Calculated properties

With DFT (PBE), we obtain for TiWO5 (Pm) a mean distance from the Ti site to its 5 nearest neighbours of 1.952 Å.